## reaction Ru(Me-amd)2(CO)2* → Ru(CH3NC(CH3)NCH2)(Me-amd)(CO)2* + H* on Ru(0001) precovered with 10.1 H per nm², 1.59 nm² cell, Me-amd: N,N'-dimethylacetamidinate
optB88-vdW//rev-vdW-DF2 results
remark: the same calculation in rev-vdW-DF2 missed its lab check on clean surfaces' barriers; the search may have missed a lower arrangement of the layer; it binds differently on the clean surface
transition-state destabilization relative to the clean surface, both energies referenced to the gas (positive = less stable): 0.77 eV

## *HCOOH → *CHOH + *O on Mo(110) predosed with fluorine to 7.1 atoms nm⁻², 1.12 nm² surface supercell
rev-vdW-DF2 results
remark: this method missed its lab check on clean surfaces' barriers; the barrier may be too high, as the path starts above the reactants' lowest state; the layer rearranges into a higher form than its reference, and a lower one may exist
transition-state destabilization relative to the clean surface, both energies referenced to the gas (positive = less stable): 0.41 eV

## reaction Rh(acac)(cod)* → Rh(cyclo[CH2CH2CHCHCH2CHCHCH])(acac)* + H* on Rh(111) precovered with 2.5 CH3 per nm², 1.57 nm² cell, acac: acetylacetonate, cod: 1,5-cyclooctadiene
rev-vdW-DF2 results
remark: this method missed its lab check on clean surfaces' barriers; the search may have missed a lower arrangement of the layer
transition-state destabilization relative to the clean surface, both energies referenced to the gas (positive = less stable): 0.32 eV